Simulation summary

When the reaction [C2H6N]* + Ru(acac)2(CO)2 → [C2H6N]Ru(acac)2(CO)* + CO (Ru(acac)2(CO)2 = bis(acetylacetonato)dicarbonylruthenium) at a full inhibitor layer of bis(dimethylamino)dimethylsilane (bound by SiMe2(NMe2)2 → SiC4H12N* + C2H6N*; 1.1 per nm²) on bare TiN(100) (1.78 nm² cell, gas at 10 Pa) is calculated with transition-state theory on optB88-vdW//r2SCAN+rVV10 (remark: not checked against measurements; a structure isn't fully relaxed; from a constrained structure, not a true saddle; the true top may be higher; with estimated vibrations), the log10(r_net / s⁻¹) per site at 150 °C, competing reactions neglected is -18.8, the log10(r_net / s⁻¹) per site at 250 °C, competing reactions neglected is -16.2 and the log10(r_net / s⁻¹) per site at 350 °C, competing reactions neglected is -14.4.
We ran transition-state theory on r2SCAN+rVV10 on the reaction HfCl4 → HfCl3* + Cl* at a full inhibitor layer of butanoic acid (bound by nPrCOOH + OH* → C4H7O2* + H2O; 5.0 per nm²) on OH-terminated amorphous HfO2 (6.7 OH nm⁻²) (1.19 nm² supercell, gas pressure 10 Pa) (remark: not checked against measurements; from a constrained structure, not a true saddle; in the adsorbed product the ligand only bridges to the surface; one patch of a glass that a learned potential made; other bonds change too; the inhibitors move aside, over an unknown barrier; the product can fall back, so it assumes a further step that takes 1 s; the top may be a constrained point on the way into the layer; the top of the way in, as none of the reaction's own was located; with estimated vibrations) and found that its log10(r_net / s⁻¹) per site at 150 °C, competing reactions neglected is -9.2, its log10(r_net / s⁻¹) per site at 250 °C, competing reactions neglected is -7.7 and its log10(r_net / s⁻¹) per site at 350 °C, competing reactions neglected is -7.6.
When the reaction HfCp2Me2 → Hf(C5H5)Me2* + C5H5* (HfCp2Me2 = bis(cyclopentadienyl)dimethylhafnium) at a full inhibitor layer of acetic acid (bound by AcOH → C2H3O2* + ½ H2; 7.6 per nm²), less one molecule per cell, on bare Ru(0001) (1.57 nm² cell, gas at 10 Pa) is calculated with transition-state theory on r2SCAN+rVV10 (remark: not checked against measurements; a surface atom is drawn up, over an unknown barrier; from a constrained structure, not a true saddle; the final products' energy is unknown; with estimated vibrations), the log10(r_net / s⁻¹) per site at 150 °C, competing reactions neglected is -71.1, the log10(r_net / s⁻¹) per site at 250 °C, competing reactions neglected is -58.2 and the log10(r_net / s⁻¹) per site at 350 °C, competing reactions neglected is -49.4.
We ran transition-state theory on r2SCAN+rVV10 on the reaction O-H* + Mo(MeCp)(CO)2(NO) → O-Mo(CO)2(NO)* + MeCpH (Mo(MeCp)(CO)2(NO) = dicarbonyl(methylcyclopentadienyl)(nitrosyl)molybdenum) at a full inhibitor layer of (dimethylamino)trimethylsilane (bound by SiMe3(NMe2) + H* → SiC3H9* + C2H7N; 2.8 per nm²) on OH-terminated amorphous SiO2 (4.1 OH nm⁻²) (1.45 nm² supercell, gas pressure 10 Pa) (remark: not checked against measurements; a higher saddle may lie on the way; a structure isn't fully relaxed; from a constrained structure, not a true saddle; one patch of a glass that a learned potential made; the slab has a lower form; with estimated vibrations) and found that its log10(r_net / s⁻¹) per site at 150 °C, competing reactions neglected is -37.7, its log10(r_net / s⁻¹) per site at 250 °C, competing reactions neglected is -30.7 and its log10(r_net / s⁻¹) per site at 350 °C, competing reactions neglected is -26.0.
We ran transition-state theory on rev-vdW-DF2//r2SCAN+rVV10 on the reaction HfCpCl3 → Hf(C5H5)Cl2* + Cl* (HfCpCl3 = trichloro(cyclopentadienyl)hafnium) at a full inhibitor layer of butanethiol (bound by BuSH → C4H9S* + ½ H2; 6.1 per nm²), less one molecule per cell, on W(110) (clean surface) (1.48 nm² supercell, gas pressure 10 Pa) (remark: not checked against measurements; from a constrained structure, not a true saddle; the inhibitors move aside, over an unknown barrier; the product can fall back, so it assumes a further step that takes 1 s; the reference layer relaxed to a lower form; the top may be a constrained point on the way into the layer; with estimated vibrations) and found that its log10(r_net / s⁻¹) per site at 150 °C, competing reactions neglected is -32.0, its log10(r_net / s⁻¹) per site at 250 °C, competing reactions neglected is -28.8 and its log10(r_net / s⁻¹) per site at 350 °C, competing reactions neglected is -26.5.
We ran transition-state theory on rev-vdW-DF2//r2SCAN+rVV10 on the reaction Ta(NtBu)(NMe2)3 → Ta(NtBu)(NMe2)2* + NMe2* (Ta(NtBu)(NMe2)3 = (tert-butylimido)tris(dimethylamido)tantalum) at a full inhibitor layer of butanethiol (bound by BuSH → C4H9S* + ½ H2; 6.1 per nm²), less one molecule per cell, on bare Cu(111) (1.48 nm² cell, gas at 10 Pa) (remark: not checked against measurements; a product has no bond to the surface, and might desorb; a surface atom is drawn up, over an unknown barrier; an inhibitor lifts off the surface, over an unknown barrier; an unconfirmed saddle; includes a rearrangement of the surface; the inhibitors move aside, over an unknown barrier; the product can fall back, so it assumes a further step that takes 1 s; with estimated vibrations) and found that its log10(r_net / s⁻¹) per site at 150 °C, competing reactions neglected is -31.8, its log10(r_net / s⁻¹) per site at 250 °C, competing reactions neglected is -28.8 and its log10(r_net / s⁻¹) per site at 350 °C, competing reactions neglected is -26.7.